Compound  Space group  System  Theory  Remark  Result
wurtzite AlN containing 16.7 at.% yttrium relative to total cations  -  no applied stress, one SQS realization with cell contents Al₄₀Y₈N₄₈, uniformly poled (one domain)  DFT-HSE06  the same calculation in r2SCAN+rVV10 missed its lab check  33 component of the piezoelectric strain tensor d 9.9 pm/V; 31 component of the piezoelectric strain tensor d -4.2 pm/V; 15 component of the piezoelectric strain tensor d -3.9 pm/V; thin-film piezoelectric coefficient d33,f along c, substrate-clamped 6.38 pm/V
quartz (O₂Si)  No. 154  pair made of arsenic substituting for silicon and tin substituting for silicon, charge +1, atom: As with 4 O at 1.67 to 1.69 Å, part of the defect  DFT-r2SCAN  -  ground-state Bader charge of As 2.81 e
perovskite phase of AgTaO₃  -  R-3c, cell relaxed at zero pressure, pseudocubic frame with a ≤ b ≤ c  PBEsol on r2SCAN+rVV10 geometries  not checked against measurements  average Born effective charge of O along the a axis -3.42 e; mean Born effective charge Z*bb of O -3.42 e; site-averaged BEC of O along c -3.42 e
amorphous In-Ga-Zn oxide (In:Ga:Zn = 5:1:6)  -  In atom (neighbours O at 2.08, 2.12, 2.13, 2.18 and 2.20 Å; nearest metal Zn at 3.04 Å; 4.82 Å from the defect) at an O vacancy (charge +1; the missing O was bonded to 2 In and 2 Zn; nearest metals In at 2.0 Å, Zn at 2.1 Å, In at 2.2 Å, Zn at 2.6 Å and Ga at 3.6 Å)  DFT-r2SCAN  a learned potential made the glass; this form is never the stable one in HSE06  s contribution to the local spin moment in the PAW sphere 0.001 electrons; p-orbital spin population in the atom's PAW sphere 0.001 electrons; d component of the site-projected spin magnetisation (PAW sphere) 0.000 electrons
adsorbate-free Ir(111)  -  Cl atom (bonded to Ta) of intact adsorbed TaCl5, adsorbed at an areal density of 0.98/nm²  r2SCAN on r2SCAN+rVV10 geometries  -  Bader charge on Cl in the ground state -0.54 e
Al(N(CH₃)₂)3F* on γ-TiAl(110) with Al termination  -  -  optB88-vdW//rev-vdW-DF2  the same calculation in rev-vdW-DF2 missed its lab check  formation energy w.r.t. Al(s) + CH₄(g) + NH₃(g) + HF(g) + H₂(g) 0.01 eV
bond scission of adsorbed SiHF₃ that gives SiF₃* and H* on molybdenum (110)  -  -  r2SCAN+rVV10//rev-vdW-DF2  the same calculation in rev-vdW-DF2 missed its lab check; it probably has a faster way to split; no saddle, as the path falls straight to the products  barrier along the proposed path, relative to the adsorbed reactant 0.01 eV; apparent barrier along the proposed path, referenced to the gas-phase reactant -0.33 eV
H-capped Si(111) (every first-layer Si bearing a single H)  -  ordered monolayer of the alkene C6H12 (Si-H* + R-CH=CH2 → Si-CH2CH2R*, R = butyl), molecules packed at 3.13 per nm², 2 to a cell  BEEF-vdW on rev-vdW-DF2 geometries  not checked against measurements  reaction energy per molecule relative to the uncoated surface and gas-phase molecules (negative = favorable) -1.44 eV
hydroxylated alpha-phase Al₂O₃ (0001) with 15.3 × 10¹⁴ bridging OH groups per cm²  -  In atom (bonded to 3 Cl, and to 2 O of the surface) of intact adsorbed InCl3, adsorbed at an areal density of 0.73/nm²  r2SCAN ΔSCF on r2SCAN+rVV10 geometries  not checked against measurements  In 3d5/2 chemical shift referenced to the indium atom bonded to 3 Cl in the free InCl₃ molecule -3.93 eV; initial-state In 3d5/2 chemical shift referenced to In bonded to 3 Cl atoms in the free InCl₃ molecule -2.89 eV; In 3d5/2 BE shift due to final-state effects, referenced to In with 3 bonded Cl neighbors in InCl₃ vapor -1.04 eV
wurtzite AlN with In on 8.33% of the cation sites  -  (0001) film at +1% biaxial strain, one quasi-random Al44In4N48 cell  HSE06 on r2SCAN+rVV10 geometries  this method missed its lab check  calculated energy band gap (counting any defect levels) 4.62 eV
otherwise clean Si(001)-2×1 with one Ge atom in the nearest top site of the same kind that isn't bonded to the site  -  reaction BH2* → BH* + H* (decomposition of an adsorbed fragment; the group's H moves to a surface Si atom that is three or more bonds from its site, and its B atom bonds to a surface Si atom that is two bonds from its site) at the two atoms of one dimer (Si-BH2 and Si-H), 2.36 nm² supercell  HSE06-D3(BJ)//r2SCAN+rVV10  r2SCAN+rVV10 missed its lab check on barriers; a bare dimer is flat rather than buckled in some state; a spin crossing wasn't calculated; a structure isn't fully relaxed; the surface rearranged as it relaxed  activation energy barrier (Ea) 1.97 eV; activation energy for the back reaction 2.42 eV
polar orthorhombic (Pca21) ZrO2 with Ge on 3.12% of the cation sites and Ti on 3.12% of the cation sites  -  stress-free, one quasi-random Zr30GeTiO64 cell, single domain, axis 1 the long one and 3 along the polarization as counted from fluorite  DFT-HSE06  not checked against measurements  33 component of the piezoelectric strain tensor d -1.8 pm/V; 31 component of the piezoelectric strain tensor d -9.1 pm/V; 32 component of the piezoelectric strain tensor d -2.4 pm/V; 15 component of the piezoelectric strain tensor d -9.3 pm/V; 24 component of the piezoelectric strain tensor d 9.7 pm/V; thin-film piezoelectric coefficient d33,f along c, substrate-clamped -4.35 pm/V
tetragonal-phase (P4mm) PbTiO₃(001) with RuO₂-terminated SrRuO₃(001) top and bottom contacts shorted together  -  17 cation planes thick, ending in PbO, cubic perovskite SrRuO3 strained to fit the film, abrupt single-domain model, with Ba in place of all the outermost cations at its top interface, polarized away from the top interface, at the interface that the polarization points away from  r2SCAN+rVV10  not checked against measurements  interface distance d from the film's terminal cations to the electrode's first atomic layer 2.26 Å; buckling Δz of the first electrode plane 0.11 Å; Q_Bader/A of the electrode's nearer half -0.47 e/nm²; mean QTAIM charge of the outermost O atoms in the film -1.12 e; maximum vertical offset Δz of the film's O from its outermost cations (positive toward the electrode) 0.24 Å
wurtzite Al0.75Sc0.25N with Zn on 4.17% of the cation sites and Zr on 4.17% of the cation sites  -  stress-free, one quasi-random Al32Sc12Zr2Zn2N48 cell, single domain  r2SCAN+rVV10  not checked against measurements  piezoelectric coefficient e33 2.37 C/m²; piezoelectric coefficient e31 -0.71 C/m²; piezoelectric coefficient e15 -0.30 C/m²; e31,f -2.07 C/m²
hydroxylated (-111) face of monoclinic-phase HfO₂ bearing 2.3 terminal and 2.3 bridging OH groups per square nanometer  -  surface O atom (bonded to 3 Hf, and to Zr of the adsorbate; 1.5 Å below the adsorbate-free surface's top heavy atom) beside the adsorbed product of the step O-H* + ZrCl4 → O-ZrCl3* + HCl, adsorbed at an areal density of 0.76/nm²  PBEsol ΔSCF on r2SCAN+rVV10 geometries  its lab check passed, but had no case like this; the product may have lower forms  oxygen 1s ionisation energy referred to the adsorbate-free surface's vacuum level after calibration against a single measured line 535.24 eV; ΔEB(O 1s) relative to the substrate line -0.11 eV
TS3 of the aqueous Si(NH₂)₂F-NHSiH₃ + H₃PO₄ reaction (Si–N cleavage, cluster model of SiN_x)  -  4 further explicit waters, etchant at 1 mol/L, associative path; at this point: Si-O forms  B3LYP-D4/C-PCM  -  silicon–nitrogen separation along the bond to the leaving group 1.712 Å; magnitude of the imaginary vibrational frequency 61 cm⁻¹; forming Si–O bond distance 2.860 Å; angle between the forming bond and the leaving-group bond 178 degrees
the reaction CH2C(CH)CH2* + O* → CH2C(C)CH2* + OH* on Ru(0001)  -  -  harmonic transition-state theory on RPBE//rev-vdW-DF2  -  log10 of the site-normalized forward rate constant in s⁻¹ at unit coverages, 200 °C -1.3; log10 of the site-normalized forward rate constant in s⁻¹ at unit coverages, 300 °C 1.3; log10 of the site-normalized forward rate constant in s⁻¹ at unit coverages, 400 °C 3.1; log10 of the reverse rate constant in s⁻¹ at 300 °C, per site at unit coverages 4.3
a-InGaZnO₄ model prepared by cooling at 3 K/ps  -  O atom (neighbours Ga at 1.94 Å (which has 5 O), Zn at 2.00 Å (4 O), Zn at 2.00 Å (4 O), Ga at 2.05 Å (4 O); 2.39 Å from the defect) at interstitial H (charge -1; as H on metal; nearest metals Ga at 1.7 Å, Zn at 1.9 Å, Ga at 2.4 Å, Ga at 2.6 Å and Ga at 3.2 Å)  LAK ΔSCF on r2SCAN geometries  not checked against measurements; a learned potential made the glass; usually not the lowest form at this charge; without the cell's charged background, about 0.2 eV higher per unit of positive charge  ΔEB(O 1s) with respect to the pristine-film O average -0.29 eV
gas-phase reaction HfCp2Cl2 + Si(OH)2(OSiH3)2 → Hf(OSi(OH)(OSiH3)2)CpCl2 + CpH  -  second reactant: a molecular model of a geminal silanol; surface modeled: silica  ωB97M-V//ωB97X-D3(BJ)  not checked against measurements  enthalpy of activation at 298 K (singlet pathway, from separated reactants) 38.2 kJ/mol
indium gallium oxide (amorphous, 1 In per 2 Ga)  -  Ga atom (neighbours O at 1.79, 1.88 and 1.89 Å; nearest metal Ga at 2.73 Å; 2.04 Å from the defect) with the most spin in its sphere at an O vacancy (charge +1; the missing O was bonded to 3 Ga; nearest metals Ga at 1.8 Å, Ga at 2.0 Å, Ga at 2.2 Å, In at 3.3 Å and Ga at 3.4 Å)  DFT-r2SCAN  not checked against measurements; a learned potential made the glass; this method's Ga and In couplings were 30 to 70% too small in two measured radicals; the isotropic part lacks core polarization; this form is never the stable one in HSE06  Ga-69 isotropic HFCC 1597 MHz; gallium-69 principal hyperfine value of least magnitude 1532 MHz; intermediate-magnitude principal value of the ⁶⁹Ga hyperfine tensor 1535 MHz; gallium-69 principal hyperfine parameter A of largest magnitude 1724 MHz
β-Si₃N₄(0001) with mixed NH₂ (6.0 per nm²) and NH (6.0 per nm²) termination  -  reaction N-H* + Si(nPr)Cl3 → N-Si(nPr)Cl2* + HCl (first ligand exchange), 1.50 nm² supercell  rev-vdW-DF2//r2SCAN+rVV10  not checked against measurements; other bonds change too  reaction energy with both reactants and products at infinite separation -0.13 eV; energy of the adsorbed products relative to the separated reactants, before desorption -1.10 eV; desorption energy of the gas-phase product 0.98 eV
NiCl₂(10-14) facet  -  reaction Ni(PEt3)* + 2 Cl* → Ni vacancy + NiCl2(PEt3)(g) at a top Ni atom (originally bonded to 5 Cl), 1.44 nm² supercell  RPBE//r2SCAN+rVV10  not checked against measurements; a structure isn't fully relaxed; another spin state is close in energy  desorption energy of the volatile etch product 0.64 eV
bare (100) face of TiN  -  MoCl5 adsorbed on a full inhibitor layer of bis(dimethylamino)dimethylsilane (bound by SiMe2(NMe2)2 → SiC4H12N* + C2H6N*; 1.1 per nm²), surface cell area 1.78 nm²  transition-state theory on rev-vdW-DF2//r2SCAN+rVV10  not checked against measurements; with estimated vibrations  Arrhenius E_des for intact molecular desorption at 400 °C 3.44 eV; lg(k_des/s⁻¹), molecular desorption, T = 250 °C -13.8; lg(k_des/s⁻¹), molecular desorption, T = 400 °C -6.4; lg(k_des/s⁻¹), molecular desorption, T = 550 °C -1.8
single Nb adatom on monolayer h-BN  -  adsorption only, no surface reaction  r2SCAN+rVV10  this method missed its lab check  atomic binding energy to the surface, referenced to the atom in vacuum (positive if bound) 0.93 eV
gaseous OsOCl  -  name: chlorooxoosmium  r2SCAN-D4//ωB97X-D3(BJ)  -  electronic energy of the quartet relative to the doublet 0.30 eV
the Σ3 (44-5)/(-2-27)[1-10] asymmetric tilt grain boundary in CsCl-type RuAl  -  -  DFT-r2SCAN  not checked against measurements  work of decohesion to relaxed, pristine free surfaces 4.73 J m-2; work of separation of the perfect crystal along the grain boundary planes 5.65 J m-2
gas-phase dissociative ionization e⁻ + Si(NEtMe)(OMe)2 → Si(NEtMe)(OMe) + OCH3⁺ (rearranged) + 2 e⁻  -  -  ωB97M-V//ωB97X-D3(BJ)  not checked against measurements  0 K thermochemical threshold energy 9.76 eV
HfF4(100)  -  reaction Hf(CH3)* + F* + Al(CH3)3(g) → Hf(CH3)2* + AlF(CH3)2(g) at a top Hf atom (originally bonded to 6 F), 1.52 nm² cell  rev-vdW-DF2//r2SCAN+rVV10  not checked against measurements  reaction energy of the ligand's uptake 0.45 eV
five-coordinate site of α-AlF₃(01-12)  -  reaction Al(CH3)2* + F* + CH4(g) → Al(CH3)3* + HF(g) at a top Al atom (originally bonded to 5 F), 1.92 nm² supercell  rev-vdW-DF2//r2SCAN+rVV10  not checked against measurements; a state may be metastable; includes a rearrangement of the surface  reaction energy of the ligand's uptake 2.80 eV
the reaction Sc(acac)3(g) + 3 [AlI3]2(g) + 6 H2(g) → Al3Sc(s) + 3 Al(acac)I2(g) + 12 HI(g)  -  acac: acetylacetonate  r2SCAN+rVV10//rev-vdW-DF2  this method missed its lab check, putting depositions too far uphill  ZPE-uncorrected reaction energy (electronic energies only) 12.20 eV; reaction free energy ΔG(T = 200 °C, pi = 1 bar for each gas) 8.22 eV; reaction free energy ΔG(T = 300 °C, pi = 1 bar for each gas) 7.48 eV; reaction free energy ΔG(T = 400 °C, pi = 1 bar for each gas) 6.76 eV
an isolated pair of neutral P and Br atoms  -  lowest electronic state found, head-on collision, by centre-of-mass energy  scalar-relativistic ωB97M-V  not checked against measurements  minimum interatomic separation R_min in a collision at 1000 eV 0.511 Å; minimum interatomic separation R_min in a collision at 3000 eV 0.3357 Å
the gas-phase oxidative addition Ir(C2H4)Cp + H2O → IrH(C2H4)Cp(OH)  -  -  ωB97X-D3(BJ)  -  ΔS_rxn at 298 K and 1 bar -155.1 J/(mol K); ZPE correction to ΔH_rxn 10.3 kJ/mol